{"compound": "the reaction SiCl2OC(CH3)(CHC(CH3)(O))* → SiClOC(CH3)(CHC(CH3)(O))* + Cl* on Ni/Si-terminated NiSi(111)", "method": "RPBE//rev-vdW-DF2", "remark": "not checked against measurements; the surface itself rearranges", "reaction energy (each species adsorbed separately) [eV]": -0.44}
{"compound": "freestanding (101)-oriented rutile TiO2 (P42/mnm) film 6 cation layers thick", "system": "double-sided adsorption, 5 HF per side per (2×1) cell of 50 Å²", "method": "r2SCAN+rVV10", "remark": "not checked against measurements", "mean bond length in cation layer 1 (counted from the surface, mean of both faces) [Å]": 1.908, "mean bond length in cation layer 2 (counted from the surface, mean of both faces) [Å]": 1.952, "mean bond length in cation layer 3 (counted from the surface, mean of both faces) [Å]": 1.952}
{"compound": "gas-phase reaction Al(N(CH3)2)3 → Al(CH3NCH2)(N(CH3)2)2 + H", "method": "ωB97M-V//PBE0-D3(BJ)", "remark": "not checked against measurements", "reaction enthalpy at 298 K [kJ/mol]": 375.6}
{"compound": "5-layer stack of MoS2 in AbA CaC BcB CaC AbA stacking", "system": "bottom-up stacking notation, uppercase anions", "method": "DFT-LDA", "remark": "not checked against measurements", "valence band maximum relative to the vacuum above [eV]": -5.510, "conduction band minimum relative to the vacuum above [eV]": -4.704}
{"compound": "MgSiO3 in the amorphous state", "system": "reaction Si-O + H2O → Si-OH + H-O of one molecule with one Si-O bond, one scissile bond (1.6 Å, chosen for a low TS), attacked Si center bound to 4 O, leaving-group O to 1 Si and 3 Mg at 116°, 118° and 139° to the scissile bond", "method": "transition-state theory on r2SCAN+rVV10", "remark": "not checked against measurements; a learned potential made the glass; other bonds change too; may be several orders of magnitude too high; the search is unsure in glasses with a metal; rough, as the saddle's unstable mode wasn't resolved; the attacked bond doesn't fully break; counted from a lower form of the glass; no tunnelling or back reaction", "log10 of the rate per bond in s⁻¹ (in equilibrium with the gas at 1 bar, 25 °C)": -7.4}
{"compound": "the gas-phase reaction BMe2(NiPr2) → BMe2 + NiPr2", "method": "a collision-limit estimate on PBE0-D3(BJ)", "remark": "not checked against measurements", "log10 of an upper bound on the high-pressure rate constant in s⁻¹ (200 °C)": -31.7, "log10 of an upper bound on the high-pressure rate constant in s⁻¹ (300 °C)": -22.5, "log10 of an upper bound on the high-pressure rate constant in s⁻¹ (400 °C)": -16.1}
{"compound": "unsupported 6-cation-layer ZrO2 (110) slab cleaved from the tetragonal P42/nmc phase", "system": "Miller indices referred to a 3.6 × 3.6 × 5.2 Å cell, 3 H2O adsorbed per 26 Å² surface cell on each side", "method": "LDA on r2SCAN+rVV10 geometries", "remark": "not checked against measurements; some molecules are loosely bound and turn easily; sensitive to the arrangement of H", "magnitude of the difference between its faces' vacuum levels [eV]": 0.00}
{"compound": "H/Ge(100)-(2×1) with H-Ge-Ge-H dimers", "system": "etch step (*Ge)GeF3 + H2O(g) → *GeH + GeF3(OH)(g) (H2O breaking the last Ge-Ge back bond; once the site has reacted with 2 HF), lateral cell size: 1.28 nm²", "method": "r2SCAN+rVV10", "remark": "its k-points omit Γ, so the gap may be too wide", "highest occupied level of the slab (before the step, relative to vacuum) [eV]": -5.47, "lowest unoccupied level of the slab (before the step, relative to vacuum) [eV]": -3.99}
{"compound": "GaN", "system": "Ru substitutional on Ga (RuGa), q = +1", "method": "r2SCAN meta-GGA", "displacement of Ru from the lattice site [Å]": 0.07}
{"compound": "amorphous In-Ga-Zn oxide (In:Ga:Zn = 1:2:1)", "system": "O atom (bonded to 1 In, 1 Ga and 2 Zn at 1.95 to 2.15 Å), defect-free, quenched sample 3", "method": "LAK on r2SCAN geometries", "remark": "such values missed their lab check; a learned potential made the glass", "quadrupole coupling C_Q of ¹⁷O [MHz]": 2.10}
{"compound": "B at the Σ5 (210)[001] symmetric tilt grain boundary in fcc Rh", "system": "interstitial, 6.19 solute atoms per nm²", "method": "PBEsol + Landauer transport", "remark": "the same calculation in r2SCAN missed its lab check on pure metals' clean boundaries; the solute changed the boundary's structure; may not be converged", "specific resistance added to the clean boundary's [fΩ m²]": 0.062, "specific resistance [fΩ m²]": 0.380, "mean electron reflection probability [%]": 47.1, "Landauer conductance per area [×10¹⁵ S/m²]": 1.240}
{"compound": "a-In–Ga–Zn–O with cation ratio In:Ga:Zn = 1:1:2", "system": "In atom (neighbours O at 2.07, 2.14, 2.18, 2.22, 2.31 and 2.32 Å; nearest metal Zn at 2.99 Å; 4.77 Å from the defect) at an O vacancy holding one H (charge 0; as H on metal; the missing O was bonded to 2 In and 2 Zn; nearest metals In at 1.9 Å, Zn at 2.0 Å, Zn at 2.2 Å, In at 2.7 Å and Zn at 3.5 Å)", "method": "HSE06 on r2SCAN geometries", "remark": "not checked against measurements; a learned potential made the glass; this method's Ga and In couplings were 30 to 70% too small in two measured radicals; the isotropic part lacks core polarization; this form is never the stable one in HSE06", "isotropic ¹¹⁵In hyperfine coupling [MHz]": 53.1, "principal ¹¹⁵In hyperfine value (smallest in size) [MHz]": 52.4, "principal ¹¹⁵In hyperfine value (middle in size) [MHz]": 52.5, "principal ¹¹⁵In hyperfine value (largest in size) [MHz]": 54.2}